Simulation summary

## TiNb2Sn (F-43m), (110) surface, 7.0 Å film
DFT-r2SCAN results
surface energy per unit area: 1.84 J/m²

## TiMnO4 (P2/c, no. 13), (001) slab, film 9.7 angstroms in thickness
DFT-PBEsol results
remark: not the ground state
surface energy per unit area: 1.34 J/m²

## Y6PdCu5 (Cmmm), (010) surface, 21.8 Å film
DFT-r2SCAN results
surface energy per unit area: 1.17 J/m²

## Cs3Rb2CuSb2 (R-3m), (10-10) surface, 9.0 Å film
DFT-HSE06 results
remark: doubtful: the cells may differ in a second way, such as a distortion that only some of them made, so their differences needn't come from the stated change
surface energy per unit area: 0.28 J/m²

## Ti3S (Cmcm, no. 63), (110) slab, film 9.4 angstroms in thickness
HSE12 results
remark: doubtful: it includes the strain energy of another functional's geometry
surface energy per unit area: 2.28 J/m²

## D03 Ta3W, (110) slab, film 4.6 angstroms in thickness
DFT-PBEsol results
surface energy per unit area: 2.84 J/m²

## YTi2Co2 (I4/mmm, no. 139), (100) slab, film 16.4 angstroms in thickness
DFT-r2SCAN results
surface energy per unit area: 1.95 J/m²

## LaNiRhSn2 (P4/nmm, no. 129), (100) slab, film 8.8 angstroms in thickness
DFT-HSE06 results
remark: doubtful: it includes the strain energy of another functional's geometry
surface energy per unit area: 1.19 J/m²

## Pb4SnSSe4 (I4/m, no. 87), (100) slab, film 9.5 angstroms in thickness
DFT (LDA) results
remark: doubtful: it includes the strain energy of another functional's geometry
surface energy per unit area: 0.50 J/m²

## Co2PdAl3 (P4/mmm, no. 123), (110) slab, film 5.9 angstroms in thickness
SevenNet-l3i5 (machine-learned potential) results
surface energy per unit area: 1.59 J/m²

## Pb4SnSeTe4 (R-3m, no. 166), (11-20) slab, film 4.5 angstroms in thickness
SOGGA results
remark: doubtful: it includes the strain energy of another functional's geometry
surface energy per unit area: 0.28 J/m²

## MgIr2In (Fm-3m), (110) surface, 11.1 Å film
optB88-vdW results
remark: doubtful: it includes the strain energy of another functional's geometry
surface energy per unit area: 1.89 J/m²

## UPS (P4/nmm, no. 129), (100) slab, film 5.6 angstroms in thickness
PBEsol+SOC results
surface energy per unit area: 1.47 J/m²

## SrAlSiH (P3m1, no. 156), (11-20) slab, film 12.6 angstroms in thickness
MACE-MPA-0 (machine-learned potential) results
surface energy per unit area: 0.94 J/m²

## Ni2GaSi (P4/mmm, no. 123), (110) slab, film 3.9 angstroms in thickness
WC results
remark: doubtful: it includes the strain energy of another functional's geometry
surface energy per unit area: 1.38 J/m²

## Y3Ge2 (P4/mbm, no. 127), (101) slab, film 3.7 angstroms in thickness
DFT-PBEsol results
surface energy per unit area: 1.50 J/m²

## V7Mo2 (C2/m, no. 12), (001) slab, film 8.5 angstroms in thickness
DFT-r2SCAN results
surface energy per unit area: 2.95 J/m²

## Nb4W5Mo (P4/mmm), (101) surface, 12.5 Å film
DFT-HSE06 results
remark: doubtful: it includes the strain energy of another functional's geometry
surface energy per unit area: 3.72 J/m²

## InAl3N4 (R3m), (11-20) surface, 6.4 Å film
DFT-r2SCAN results
surface energy per unit area: 1.88 J/m²

## HfPt2Au (P4/mmm, no. 123), (110) slab, film 12.2 angstroms in thickness
DFT-PBEsol results
surface energy per unit area: 1.50 J/m²

## ZrFe4Si2 (P42/mnm), (100) surface, 3.4 Å film
PET-OMat-S (machine-learned potential) results
surface energy per unit area: 2.41 J/m²

## TaMn (Pm-3m), (110) surface, 6.4 Å film
r2SCAN+rVV10 results
surface energy per unit area: 3.28 J/m²

## TlCuTiTe3 (P2_1/m, no. 11), (010) slab, film 3.9 angstroms in thickness
SCAN+rVV10 results
remark: doubtful: it includes the strain energy of another functional's geometry
surface energy per unit area: 0.32 J/m²

## Ta2MnFe (P4/mmm), (110) surface, 4.3 Å film
DFT-PBEsol results
surface energy per unit area: 2.72 J/m²